DFT results

Na₂CdGeSe₂S₂ in C2, #5 was studied in vdW-DF3-opt1, where its average electron effective mass equals 0.45 m0.
Cs₂RbInF₄ in P2/m, #10 was studied in vdW-DF2, where its average electron effective mass equals 0.63 m0.